First-principles data

the gas-phase reaction GaF → Ga + F by r2SCAN-D4//PBE0-D3(BJ) (remark: not checked against measurements) → bond dissociation energy at 298 K (as an enthalpy) 581.1 kJ mol⁻¹
gas-phase reaction Zr(NMe2)(OMe)3 → Zr(OMe)3 + NMe2 by CCSD(T)//PBE0-D3(BJ) (remark: not checked against measurements) → bond dissociation energy at 298 K (as an enthalpy) 356.7 kJ mol⁻¹
gas-phase reaction Fe(CO)4(py) → Fe(CO)4 + pyridine, py: pyridine by r2SCAN-D4//PBE0-D3(BJ) (remark: this method missed its lab check; a ground state's spin is unsure) → bond dissociation energy at 298 K (as an enthalpy) 127.8 kJ mol⁻¹
gas-phase reaction In(vinyl)Cl2 → InCl2 + vinyl by r2SCAN-D4//PBE0-D3(BJ) (remark: not checked against measurements) → bond dissociation energy at 298 K (as an enthalpy) 262.9 kJ mol⁻¹
gas-phase reaction WCl(OiPr)5 → WCl(OiPr)4 + OiPr by ωB97M(2)//PBE0-D3(BJ) (remark: not checked against measurements) → bond dissociation energy at 298 K (as an enthalpy) 333.0 kJ mol⁻¹
the gas-phase reaction Zr(OMe)4(NH3) → Zr(OMe)4 + NH3 by ωB97M(2)//PBE0-D3(BJ) (remark: not checked against measurements) → bond dissociation energy at 298 K (as an enthalpy) 52.7 kJ mol⁻¹
gas-phase reaction SiCl2(PH3) → SiCl2 + PH3 by CCSD(T)//PBE0-D3(BJ) (remark: not checked against measurements) → bond dissociation energy at 298 K (as an enthalpy) 27.2 kJ mol⁻¹
the gas-phase reaction Mg(acac)2(NCMe) → Mg(acac)2 + MeCN, NCMe: acetonitrile, acac: acetylacetonato by ωB97M-V//PBE0-D3(BJ) (remark: not checked against measurements) → bond dissociation energy at 298 K (as an enthalpy) 27.4 kJ mol⁻¹, free energy change ΔG for the reaction at 298 K, 1 bar -6 kJ mol⁻¹, free energy change ΔG for the reaction at 500 K, 1 bar -32 kJ mol⁻¹, free energy change ΔG for the reaction at 700 K, 1 bar -58 kJ mol⁻¹
gas-phase reaction BiMe2(iPr) → BiMe2 + iPr by ωB97M-V//PBE0-D3(BJ) (remark: not checked against measurements) → bond dissociation energy at 298 K (as an enthalpy) 186.7 kJ mol⁻¹, free energy change ΔG for the reaction at 298 K, 1 bar 131 kJ mol⁻¹, free energy change ΔG for the reaction at 500 K, 1 bar 92 kJ mol⁻¹, free energy change ΔG for the reaction at 700 K, 1 bar 54 kJ mol⁻¹
gas-phase reaction FeI2 → FeI + I by ωB97M-V//PBE0-D3(BJ) (remark: unsure, as CCSD(T) disagrees; a ground state's spin is unsure) → bond dissociation energy at 298 K (as an enthalpy) 301.5 kJ mol⁻¹, free energy change ΔG for the reaction at 298 K, 1 bar 265 kJ mol⁻¹, free energy change ΔG for the reaction at 500 K, 1 bar 238 kJ mol⁻¹, free energy change ΔG for the reaction at 700 K, 1 bar 211 kJ mol⁻¹
gas-phase reaction Co(acnac)2 → Co(acnac) + acnac, acnac: 4-methylamino-3-penten-2-onato by ωB97M-V//PBE0-D3(BJ) (remark: not checked against measurements; a ground state's spin is unsure) → bond dissociation energy at 298 K (as an enthalpy) 427.0 kJ mol⁻¹, free energy change ΔG for the reaction at 298 K, 1 bar 365 kJ mol⁻¹, free energy change ΔG for the reaction at 500 K, 1 bar 321 kJ mol⁻¹, free energy change ΔG for the reaction at 700 K, 1 bar 278 kJ mol⁻¹
gas-phase reaction Al(NMe2)(OH)2 → Al(NMe2)(OH) + OH by r2SCAN-D4//PBE0-D3(BJ) (remark: not checked against measurements) → bond dissociation energy at 298 K (as an enthalpy) 514.6 kJ mol⁻¹
gas-phase reaction Ru(CO)4(NMe3) → Ru(CO)3(NMe3) + CO by ωB97M(2)//PBE0-D3(BJ) (remark: this method missed its lab check) → bond dissociation energy at 298 K (as an enthalpy) 118.4 kJ mol⁻¹
gas-phase reaction RuCpH(CO)2 → RuH(CO)2 + Cp by PBE0-D3(BJ) (remark: not checked against measurements) → bond dissociation energy at 298 K (as an enthalpy) 442.8 kJ mol⁻¹, reaction entropy at 298 K and 1 bar 214 J/(mol K)
gas-phase reaction Co(MeCp)2 → Co(MeCp) + MeCp by ωB97M-V//PBE0-D3(BJ) (remark: not checked against measurements; unsure, as CCSD(T) disagrees; a ground state's spin is unsure) → bond dissociation energy at 298 K (as an enthalpy) 348.6 kJ mol⁻¹, free energy change ΔG for the reaction at 298 K, 1 bar 286 kJ mol⁻¹, free energy change ΔG for the reaction at 500 K, 1 bar 242 kJ mol⁻¹, free energy change ΔG for the reaction at 700 K, 1 bar 200 kJ mol⁻¹
gas-phase reaction GeHMe3 → GeHMe2 + Me by ωB97M-V//PBE0-D3(BJ) → bond dissociation energy at 298 K (as an enthalpy) 333.7 kJ mol⁻¹, free energy change ΔG for the reaction at 298 K, 1 bar 283 kJ mol⁻¹, free energy change ΔG for the reaction at 500 K, 1 bar 249 kJ mol⁻¹, free energy change ΔG for the reaction at 700 K, 1 bar 214 kJ mol⁻¹
gas-phase reaction W(CO)5(OH2) → W(CO)4(OH2) + CO by ωB97M-V//PBE0-D3(BJ) (remark: this method missed its lab check) → bond dissociation energy at 298 K (as an enthalpy) 151.0 kJ mol⁻¹, free energy change ΔG for the reaction at 298 K, 1 bar 108 kJ mol⁻¹, free energy change ΔG for the reaction at 500 K, 1 bar 77 kJ mol⁻¹, free energy change ΔG for the reaction at 700 K, 1 bar 47 kJ mol⁻¹
the gas-phase reaction Ru(C6H6)(C4H6) → Ru(C6H6) + butadiene, C4H6: butadiene by ωB97M(2)//PBE0-D3(BJ) (remark: not checked against measurements; far from the other functionals) → bond dissociation energy at 298 K (as an enthalpy) 393.7 kJ mol⁻¹
gas-phase reaction Ga(NMe2)2(OH) → Ga(NMe2)2 + OH by r2SCAN-D4//PBE0-D3(BJ) (remark: not checked against measurements) → bond dissociation energy at 298 K (as an enthalpy) 414.2 kJ mol⁻¹
gas-phase reaction HfCpEt3 → HfCpEt2 + Et by CCSD(T)//PBE0-D3(BJ) (remark: not checked against measurements) → bond dissociation energy at 298 K (as an enthalpy) 306.8 kJ mol⁻¹
the gas-phase reaction SnF3Cl → SnF3 + Cl by ωB97M(2)//PBE0-D3(BJ) → bond dissociation energy at 298 K (as an enthalpy) 350.7 kJ mol⁻¹
gas-phase reaction TaF5(PH3) → TaF5 + PH3 by r2SCAN-D4//PBE0-D3(BJ) (remark: not checked against measurements) → bond dissociation energy at 298 K (as an enthalpy) 54.2 kJ mol⁻¹
gas-phase reaction GaCl3(AsH3) → GaCl3 + AsH3 by ωB97M-V//PBE0-D3(BJ) (remark: this method missed its lab check) → bond dissociation energy at 298 K (as an enthalpy) 48.9 kJ mol⁻¹, free energy change ΔG for the reaction at 298 K, 1 bar 9 kJ mol⁻¹, free energy change ΔG for the reaction at 500 K, 1 bar -21 kJ mol⁻¹, free energy change ΔG for the reaction at 700 K, 1 bar -50 kJ mol⁻¹
gas-phase reaction Sn(OiPr)2 → Sn(OiPr) + OiPr by r2SCAN-D4//PBE0-D3(BJ) (remark: not checked against measurements) → bond dissociation energy at 298 K (as an enthalpy) 334.8 kJ mol⁻¹